formula, case, theory, Bader charge of Sn (ground state) [e], change in the Bader charge of Sn (from the perfect crystal) [e]
tetragonal rutile SnO2, "nitrogen-on-oxygen substitution adjacent to a niobium-on-tin substitution, charge 0, atom: Sn with 5 O at 2.05 to 2.08 Å and 1 N at 2.08 Å, 2.1 Å from the defect", r2SCAN, 2.52, -0.06